Simulation summary

ωB97M-V//ωB97X-D3(BJ) predicts that gaseous SiCl3(iPr-amd) (name: trichloro(N,N'-diisopropylacetamidinato)silane) has an excess-electron orbital RMS radius (optimised anion) of 1.9 Å.